Calculated properties

Cl-terminated Si(100)-(2×1) (one Cl per dimer atom), one impact of a neutral 5 eV F atom, along the normal, straight-in line passing 1.91 Å from Si (z = −1.2 Å) and 0.14 Å from Si (z = −2.5 Å), z from the top, slab at 0 K, when the projectile feels its largest force
functional: r2SCAN+rVV10 on r2SCAN geometries
remark: not checked against measurements; one trajectory, not a mean
E_pot relative to the resting slab plus the isolated projectile: 2.12 eV